Formula & Space group & Case & Method & Remark & Principal ¹⁷⁷Hf hyperfine value (smallest in size) [MHz] & Principal ¹⁷⁷Hf hyperfine value (middle in size) [MHz] & Principal ¹⁷⁷Hf hyperfine value (largest in size) [MHz] \\
\hline
monoclinic HfO2 & P21/c & Nb_Hf-Sn_Hf pair, charge -2, spin 1/2, about C1 symmetry, nucleus: Hf with 7 O at 2.04 to 2.25 Å, 3.54 Å from the atom with the most spin & hybrid DFT (HSE06) & hardly checked against measurements for such a metal; the isotropic part lacks core polarization & 5.73 & 6.19 & 6.86 \\
ZrHfO4 & Pc & C_O-Y_Zr pair, polar orthorhombic phase, Hf and Zr in alternate (001) planes, charge 0, spin 1/2, on the O site with 2 Hf and 1 Zr at a mean 2.11 Å, about C1 symmetry, nucleus: Hf with 6 O at 2.05 to 2.24 Å and 1 C at 2.17 Å, 2.17 Å from the atom with the most spin & hybrid DFT (HSE06) & this charge is never the stable one; the isotropic part lacks core polarization & -13.5 & -13.6 & -15.4 \\
HfSiO4 & I41/amd & F on O's site next to P on Si's site, charge -1, spin 1/2, about C1 symmetry, nucleus: Hf with 8 O at 2.04 to 2.29 Å, 3.46 Å from the atom with the most spin & hybrid DFT (HSE06) & this charge is never the stable one; the isotropic part lacks core polarization & -4.38 & -4.65 & -5.09 \\